HSE run on oxygen vacancy near the a-HfO2/a-Al2O3 interface, 1.9 Å into the amorphous Al2O3 from interface 1, at a site bonded to 3 Al (remark: one site in one model; a metastable level; not converged with the cell's size; a lower structure may be missing; this method missed its lab check) finished: (+2/+1) charge transition level above the VBM of amorphous HfO2 = 4.32 eV, EC − Et (+2/+1, a-HfO2) = 1.24 eV, (+2/+1) charge transition level above the VBM of amorphous Al2O3 = 4.39 eV, EC − Et (+2/+1, a-Al2O3) = 1.04 eV
r²SCAN+rVV10//rev-vdW-DF2 run on reaction Ti(CH3)(NH2)Cp2* → Ti(NH2)Cp2* + CH3* on N/Ti-terminated TiN(100) (remark: this method puts whole depositions too far uphill) finished: reaction energy at infinite separation of the adsorbed species = -0.80 eV
LAK on r²SCAN geometries run on amorphous InGaZnO4 (cooled at 3 K/ps), Ga atom (neighbours O at 1.83, 1.86, 1.88 and 1.91 Å; nearest metal Ga at 2.84 Å; 2.13 Å from the defect) at an O vacancy (charge +2; the missing O was bonded to 1 Ga and 2 Zn; nearest metals Zn at 2.1 Å, Ga at 2.1 Å, Zn at 2.9 Å, In at 2.9 Å and Ga at 3.1 Å) (remark: such values missed their lab check; a learned potential made the glass; includes a lasting rearrangement of the glass) finished: ⁷¹Ga QCC (C_Q) = 30.2 MHz, EFG asymmetry parameter η = 0.42
r²SCAN-D4//ωB97X-D3(BJ) run on gas-phase ion-pair formation e⁻ + Hf(NMe2)3(OSiH3) → Hf(NMe2)2(OSiH3)⁺ + NMe2⁻ + e⁻ (remark: not checked against measurements) finished: reaction threshold energy from thermochemistry at 0 K = 9.14 eV
rev-vdW-DF2 run on adsorbed Si atom on RuAl(110) with mixed Al–Ru termination, 1.3 Si atoms/nm², most stable site finished: height of Si relative to the top atomic plane of the clean surface = 1.71 Å, distance from the silicon atom to its nearest ruthenium neighbor = 2.28 Å, distance from the silicon atom to its nearest aluminum neighbor = 2.75 Å, Bader charge on Si = 0.38 e
r²SCAN run on amorphous InGaZnO_x (In/Ga/Zn molar ratio 2/1/2), O atom (bonded to 1 In, 1 Ga and 1 Zn; 2.46 Å from the defect) at interstitial H (charge +1; as a hydroxyl; nearest metals Zn at 2.4 Å, In at 2.7 Å, In at 2.7 Å, In at 2.8 Å and Zn at 2.9 Å) (remark: not checked against measurements; a learned potential made the glass; without the cell's charged background, about 0.2 eV higher per unit of positive charge; with the core hole its sign may differ) finished: initial-state O 1s core-level binding energy shift relative to the O average in the defect-free film = -0.37 eV, defect-induced initial-state shift in the O 1s binding energy of the same atom = -0.17 eV
PBEsol on HSE06 geometries run on silicon, Te–S defect pair (Te_Si–S_Si), charge +1, spin 1/2, about Cs symmetry, nucleus: S with 3 Si at 2.29 to 2.31 Å, part of the defect, 2.31 Å from the atom with the most spin (remark: probably depends on the cell's size; sensitive to the k-mesh; the isotropic part lacks core polarization) finished: isotropic component of the sulfur-33 hyperfine interaction = 105 MHz, dipolar part T of the ³³S hyperfine tensor (A∥ = A_iso + 2T) = 1.24 MHz
r²SCAN on r²SCAN+rVV10 geometries run on 2H-MoTe2:Br (P63/mmc, [Br] = 4.1×10²⁰ cm⁻³, 1.56% of Te sites), bulk layered crystal, periodic array of neutral dopants, at the undoped r2SCAN+rVV10 lattice, site symmetry 3m, no spin-orbit coupling (remark: not checked against measurements; another form is close in energy, and other methods may prefer it) finished: K electron valley energy relative to the conduction band bottom in the undoped host = 0.139 eV, change upon doping in the energy offset of the K conduction valley from the CBM = 0.012 eV, depth of the K valence valley below the VBM, undoped host = 0.071 eV, change upon doping in how far the K valence valley lies below the VBM = -0.002 eV
r²SCAN run on amorphous Ga-Zn-O with Ga:Zn = 1:5, Zn atom (bonded to 4 O at 1.87 to 2.17 Å), defect-free, quenched sample 6 (remark: such values missed their lab check; a learned potential made the glass) finished: ⁶⁷Zn quadrupole coupling C_Q (eQV_zz/h) = 35.4 MHz, EFG asymmetry parameter η = 0.69
LAK + Landauer transport run on CsCl-type NiAl Σ3 (111)[1-10] symmetric tilt boundary with Zn replacing Ni, 1.76 solute atoms per nm² (remark: the same calculation in r2SCAN missed its lab check on pure metals' clean boundaries; may not be converged) finished: ΔRA relative to the clean boundary = 0.038 fΩ m², resistance-area product = 0.756 fΩ m², electron reflection coefficient R (mean) = 44.9 %, area-normalised Landauer conductance, G/A = 0.5943 ×10¹⁵ S/m²
r²SCAN run on alpha-Al2O3 (R-3c), Cl on O's site next to Mg on Al's site, charge 0 (remark: such values missed their lab check) finished: mean O 1s BE shift vs. defect-free bulk in the initial-state approximation (2 atoms 2.1 Å from the defect centre, lower-valued of 2 groups at this distance) = -0.49 eV, O 1s BE shift vs. defect-free bulk in the initial-state approximation (single atom 2.1 Å from the defect centre, higher-valued of 2 environments at this distance) = -0.43 eV, initial-state O 1s core-level binding energy shift relative to the pristine crystal for an atom 2.2 Å from the defect center = -0.42 eV, initial-state O 1s core-level binding energy shift relative to the pristine crystal for an atom 2.8 Å from the defect center = 0.06 eV, initial-state O 1s core-level binding energy shift relative to the pristine crystal for an atom 3.0 Å from the defect center = -0.59 eV, mean initial-state O 1s binding energy shift of 2 atoms at 3.3 Å from the defect centre, relative to the pristine crystal = 0.07 eV
HSE run on alpha-quartz germania, Ag substitutional on Ge, with the pure elements as reservoirs (remark: not converged with the cell's size; not checked against measurements) finished: energy of formation for net charge +3 with the electron chemical potential at the VBM = 3.68 eV, energy of formation for net charge +2 with the electron chemical potential at the VBM = 4.97 eV
ωB97X-D3(BJ) run on reactant complex of the gas-phase abstraction Ni(dmap)2 + CH3 → Ni(CH3N(CH3)CH2CH(CH2)O)(dmap) + CH4, doublet; dmap: 1-dimethylamino-2-propoxide finished: entropy minus the summed entropies of the isolated reactants, all at 1 bar and 298 K = -107.4 J/(mol K), Σq_Hirshfeld (atoms of reactant 1) = -0.02 e, net unpaired spin population on the atoms from the first reactant = 0.05
r²SCAN run on amorphous Ga-Zn-O with Ga:Zn = 1:1, O atom (bonded to 3 Ga; 3.68 Å from the defect) at interstitial H (charge +1; as a hydroxyl; nearest metals Ga at 2.4 Å, Zn at 2.7 Å, Ga at 2.8 Å, Zn at 2.8 Å and Ga at 3.4 Å) (remark: not checked against measurements; a learned potential made the glass; without the cell's charged background, about 0.2 eV higher per unit of positive charge; with the core hole its sign may differ) finished: initial-state O 1s core-level binding energy shift relative to the O average in the defect-free film = 0.18 eV, defect-induced initial-state shift in the O 1s binding energy of the same atom = 0.04 eV
PBE0-D3(BJ)/SMD//B3LYP-D4 run on the aqueous cleavage of the Si-N bond of SiF3-NHBH2 (a cluster model of SiBN) by HF2⁻, 3 further explicit waters, etchant at 1 mol/L, associative path (remark: this method missed its lab check; in ωB97M-V/SMD it lies below a neighboring minimum, so is no barrier from that side) finished: relative Gibbs energy of TS2 (hydrogen transfer, 25 °C, separated reactants as zero) = 31.7 kJ mol⁻¹, Gibbs energy of the third transition state relative to the separated reactants (Si-O forms and Si-N breaks, 25 °C) = 28.1 kJ/mol
ωB97M-V/C-PCM//B3LYP-D4 run on aq. reaction producing SiF(OH)2(OCH3) + H2SO4 from SiF(OH)2(CH3) + S(O)2(OH)(OOH), undissociated molecules at 1 mol/L in pure water, no explicit solvent (remark: checked against only a few measurements) finished: free energy of reaction ΔGr (T = 25 °C) = -344.0 kJ mol⁻¹